Computed values

The magnesium–indium complex (Mg_Ga–In_Ga) in gallium nitride GaN (charge 0, spin 1/2, about C1 symmetry, nucleus: Ga with 4 N at 1.91 to 1.96 Å, 1.91 Å from the atom with the most spin, the highest in isotropic coupling's size of 3 such) was studied in PBEsol on HSE06 geometries (remark: may not be the lowest state of this charge; the cell is far too small for this state; not a gapped ground state in this method; sensitive to the k-mesh; the isotropic part lacks core polarization), where its A_iso(⁶⁹Ga) equals -19.6 MHz and its dipolar hyperfine coupling T(⁶⁹Ga) (A∥ = A_iso + 2T) equals 0.95 MHz.
The lithium–nitrogen complex (Liᵢ–N_O) in beta-Ga₂O₃ (charge +1, spin 1/2, on the O site with 3 Ga at a mean 1.87 Å, about C1 symmetry, nucleus: Ga with 3 O at 1.84 to 1.87 Å and 1 N at 1.89 Å, 1.89 Å from the atom with the most spin) was studied in HSE (remark: the isotropic part lacks core polarization), where its A_iso(⁶⁹Ga) equals -124 MHz and its dipolar hyperfine coupling T(⁶⁹Ga) (A∥ = A_iso + 2T) equals 2.93 MHz.
Within PBEsol on HSE06 geometries, Ga on As's site next to Ga on As's site in zinc-blende GaAs in F-43m (charge +1, spin 1/2, about Cs symmetry, nucleus: Ga with 3 As at 2.45 to 2.54 Å and 1 Ga at 2.56 Å, 5.14 Å from the atom with the most spin) (remark: the ground state is unsure; the isotropic part lacks core polarization) is found to have an A_iso(⁶⁹Ga) of -14.7 MHz and a dipolar hyperfine coupling T(⁶⁹Ga) (A∥ = A_iso + 2T) of -1.11 MHz.